Computed values

According to r²SCAN+rVV10, the reaction CCTBA → Co2(CO)5(C6H10)* + CO (CCTBA = dicobalt hexacarbonyl tert-butylacetylene) on amorphous Si₃N₄ surface with 4.3 NH₂ nm⁻² and 4.3 NH nm⁻² (1.16 nm² cell) (remark: one patch of a glass that a learned potential made; the reference surface relaxed to a lower form; the slab has a lower form) has a dTS(Co–N) of the bond formed in the reaction of 3.04 Å, a Co–C separation at the saddle point for the bond that breaks of 2.81 Å, a lower limit of the transition-state imaginary frequency of 101 cm-1 and a zero-point correction to the TS energy referenced to the separated reactants of -0.06 eV.